PdMnNb2 (P4/mmm, #123) | BLYP | computed bandgap 0.00 eV
PbSr3Te4 (1 1 0) (P4/mmm, #123), 9.8 Å thick film | HSE06 | computed bandgap 1.92 eV